Simulation summary

At the HSE06 level, CuGaCl4 in Pna21 shows a calculated E_gap of 3.83 eV.
According to HSE06, La4ZnSe2S in P2/m has a calculated E_gap of 0.00 eV.
At the HSE06 level, Sr2CaPtO6 in P21/c shows a calculated E_gap of 0.31 eV.
At the HSE06 level, CsNpAu2Sb2 in P-3m1 shows a calculated E_gap of 0.00 eV.
According to HSE06, 2H-TaS2 in P63/mmc has a calculated E_gap of 0.45 eV.
At the r2SCAN level, CoZnAs in P4/nmm shows a calculated E_gap of 0.00 eV.
At the HSE06 level, Ni3OF5 in P2/m shows a calculated E_gap of 2.40 eV.
According to r²SCAN+rVV10, BaLa2S4 in I-42d has a calculated E_gap of 2.44 eV.